With r2SCAN+rVV10 and r2SCAN, we obtain for Be(H2PO2)2 in P41212 a strongest infrared line of 1161 cm-1, a strongest infrared line's intensity of 805 km/mol, a total infrared intensity of 5217 km/mol and a highest polar longitudinal frequency of 2483 cm-1.
Calculations on L12 Ni3Si with r²SCAN yield a plasma energy of 2.0 eV, a root mean square Fermi speed of 0.16 ×10⁶ m/s, a coupling weighted logarithmic mean phonon energy of 19 meV, a coupling weighted root mean square phonon energy of 25 meV, a lambda times mean square phonon energy of 78 meV² and a phonon energy below which half of lambda lies of 21 meV.
With HSE, we obtain for BaTa2O3(PO4)2 in R-3m an electronic permittivity of 3.24, a refractive index of 1.80, a birefringence of 0.068, a reflectance below the gap of 0.082 and an electronic polarisability of 24.1 Å³ per formula unit.
With r²SCAN, we obtain for Bi2ZnO4 in C2/m a mean longitudinal polar phonon of 41 meV.